Relaxed structures from a DFT study of the gas-phase protolysis GeCl2(OH)2 + H2O → GeCl(OH)3 + HCl

They can include metastable forms and fragments. Learned potentials proposed many of the starting structures.

A free molecule (1 Cl, 1 Ge, 3 H and 3 O atoms, singlet), relaxed in ωB97X-D3(BJ):
8
pbc="F F F"
O -0.232 -0.907 1.302
H 0.51 -1.397 1.675
Ge 0.217 0.1 -0.067
O 0.334 -0.749 -1.592
H -0.525 -0.832 -2.025
O -1.041 1.308 -0.221
H -1.41 1.566 0.633
Cl 2.146 0.911 0.294

The reactants' complex (2 Cl, 1 Ge, 4 H and 3 O atoms, singlet), relaxed in ωB97X-D3(BJ):
10
pbc="F F F"
O 0.498 -1.528 0.055
H -0.321 -1.355 0.57
Ge 0.934 -0.125 -0.858
O 0.104 1.263 -0.136
H 0.134 2.053 -0.688
Cl 3.03 0.153 -0.801
Cl 0.368 -0.236 -2.902
O -1.673 -0.379 1.36
H -1.746 -0.333 2.321
H -1.328 0.486 1.08
